{"compound": "Al3BC", "space_group": "P3m1", "method": "DFT (r2SCAN)", "enthalpy of formation [eV/atom]": 0.07}